First-principles data

compound	space group	case	theory	remark	result	experimental value
wurtzite GaN	P63mc	+1% biaxial strain in the (0001) plane	r2SCAN	-	softest optical mode frequency at q = 0 (negative if unstable) 143.6 cm-1	-
L12 Cu3Ag	Pm-3m	+2% biaxial strain in the (001) plane	PBEsol	-	softest optical mode frequency at q = 0 (negative if unstable) 119.3 cm-1	-
TaNb2C3	R32	+3% uniaxial strain along [0001]	PBEsol	-	softest optical mode frequency at q = 0 (negative if unstable) 154.7 cm-1	-
SrPbZrSnO6	I-4	-	MACE-MPA-0 (machine-learned potential)	-	softest optical mode frequency at q = 0 (negative if unstable) -85.14 cm-1	-
ZnMg3O4	Pm-3m, no. 221	+1.2% [001]/[110] shear strain	rigid-ion Morse (force field)	-	softest optical mode frequency at q = 0 (negative if unstable) 186.6 cm-1	-
antifluorite magnesium plumbide	-	-	PBE+D3(BJ)	-	softest optical mode frequency at q = 0 (negative if unstable) 178.8 cm-1	-
SnBaO2S	P4/mmm, no. 123	-	PBE	-	softest optical mode frequency at q = 0 (negative if unstable) -114.0 cm-1	-
ZrHfSi2O8	I-4m2, no. 119	-	LDA	-	softest optical mode frequency at q = 0 (negative if unstable) 127.8 cm-1	-
Ba2SrNb3O9	P4/mmm	-	SevenNet-l3i5 (machine-learned potential)	-	softest optical mode frequency at q = 0 (negative if unstable) 53.90 cm-1	-
indium monotelluride	P63/mmc, no. 194	-3.6% biaxial strain parallel to (0001)	PBEsol+D3(BJ)	-	softest optical mode frequency at q = 0 (negative if unstable) 19.96 cm-1	-
tin disulfide	P42/mnm, no. 136	-	PBEsol	-	softest optical mode frequency at q = 0 (negative if unstable) -78.14 cm-1	-
SiO2	P6222	+0.5% uniaxial strain along [0001]	non-SCC DFTB (tight binding)	-	softest optical mode frequency at q = 0 (negative if unstable) -49.35 cm-1	-
KLiTa2O6	R32	-	PBEsol	-	softest optical mode frequency at q = 0 (negative if unstable) -155.1 cm-1	-
strontium titanate	P4mm, no. 99	-	RPBE+U	-	softest optical mode frequency at q = 0 (negative if unstable) -71.19 cm-1; average ε_∞ 5.631; directionally averaged long-wavelength refractive index 2.373; optical birefringence (extraordinary minus ordinary) -0.013	SrTiO3 (Pm-3m): electronic permittivity = 6.1 (refractive index squared); SrTiO3 (cubic perovskite, Pm-3m): refractive index = 2.38 (single crystal, n0); SrTiO3 (phase not stated): size of the birefringence = 0.0024 (single crystal, fully 18O-substituted, approximate low-temperature maximum, under 1.40 kV/cm along [110], rotating analyzer)
SiGe	Pmma	-	GFN1-xTB (tight binding)	-	softest optical mode frequency at q = 0 (negative if unstable) 82.84 cm-1	-
VLi3Te3S	R3m, no. 160	-	SevenNet-l3i5 (machine-learned potential)	-	softest optical mode frequency at q = 0 (negative if unstable) 12.31 cm-1	-
AlN	F-43m	+0.75% biaxial strain in the (111) plane	PBEsol	-	softest optical mode frequency at q = 0 (negative if unstable) 637.9 cm-1; average ε_∞ 4.662; directionally averaged long-wavelength refractive index 2.159; optical birefringence (extraordinary minus ordinary) -0.007	unstrained AlN (wurtzite, P63mc): refractive index = 2.25 (at 400 nm); unstrained AlN (zinc blende, F-43m): electronic permittivity = 4.2
Na3Cl2Br	I4/mmm, no. 139	-	PW91	-	softest optical mode frequency at q = 0 (negative if unstable) 35.61 cm-1	-
PbGeC2	P-4m2	-	LDA	-	softest optical mode frequency at q = 0 (negative if unstable) 134.1 cm-1	-
PdNi3	Pmm2, no. 25	-	PET-OMat-S (machine-learned potential)	-	softest optical mode frequency at q = 0 (negative if unstable) 110.1 cm-1	-
L12 Co3Nb	-	-	PET-OMat-S (machine-learned potential)	-	softest optical mode frequency at q = 0 (negative if unstable) 177.1 cm-1	-
LiSbTe2	P-3m1, no. 164	-	vdW-DF-cx	-	softest optical mode frequency at q = 0 (negative if unstable) 68.32 cm-1	-
GaMn5CrGe	Amm2, no. 38	-	MACE-MPA-0 (machine-learned potential)	doubtful: it relaxed to a cell whose proportions differ from the given one's by over 8%	softest optical mode frequency at q = 0 (negative if unstable) 79.42 cm-1	-
VZrN2	R-3m, no. 166	-	PET-OMat-S (machine-learned potential)	-	softest optical mode frequency at q = 0 (negative if unstable) 155.9 cm-1	-